DFT results

At the PET-OMat-S (machine-learned potential) level, V3Te (space group No. 223) shows a formation energy of -0.13 eV/atom.